Computed values

HSE06 run on monoclinic Mn2Sr2BaSi4O14 (space group #5) finished: calculated electronic band gap = 3.6 eV